Within DFT-PBEsol, AuCu3-type YSn3 (Pm-3m) (r2SCAN structure) is found to have a ρ₀λ product (constant mean free path approximation) of 9.31 ×10⁻¹⁶ Ω m².

Within r²SCAN+rVV10, 1-hexene adsorbed on bare W(110) (1.13 nm² cell) is found to have a closest C···W contact, C of the molecule to W of the surface of 2.17 Å, a closest H···W contact, H of the molecule to W of the surface of 2.00 Å, a Δd/d_0 of the molecule's most elongated C-C bond upon adsorption of 14 % and a net Bader charge of the adsorbed molecule of -0.92 e.

Within DFT-r2SCAN, V(O)-N(O) in HfZrO4 (Pc) (polar orthorhombic polymorph, Hf/Zr ordered in alternate (001) layers, net charge +3, O sites with coordination shells [2 × Hf at 2.04–2.14 Å + 1 × Zr at 2.17 Å] and [2 × Zr at 2.03–2.16 Å + 1 × Hf at 2.13 Å]) is found to have a Bader charge on a single O atom at 4.1 Å from the defect centre of -1.33 e, a Bader charge on a single O atom at 4.2 Å from the defect centre of -1.32 e, a Bader charge on a single O atom at 4.3 Å from the defect centre of -1.32 e and a Bader charge on a single O atom at 5.8 Å from the defect centre of -1.31 e.

The reaction O-H* + RuCp2 → O-Ru(C5H5)* + CpH (RuCp2 = bis(cyclopentadienyl)ruthenium) at a full inhibitor layer of bis(dimethylamino)dimethylsilane (bound by SiMe2(NMe2)2 + H* → SiC4H12N* + C2H7N; 0.7 per nm²) on methyl-terminated amorphous SiO2 with residual OH (2.8 Si-CH3 and 1.4 OH per nm²), a model of SiOCH (1.45 nm² periodic slab model) was studied in r²SCAN+rVV10 (remark: not checked against measurements; one patch of a glass that a learned potential made; the slab may have a lower form), where its apparent activation energy relative to the separated reactants equals 1.90 eV, its activation barrier from the adsorbed state equals 2.52 eV, its ΔE_TS, inhibited minus uninhibited surface, each at its best site equals 0.55 eV, its reaction energy from the separated reactants to the adsorbed products equals 1.05 eV and its energy of the separated products relative to the separated reactants equals 2.62 eV.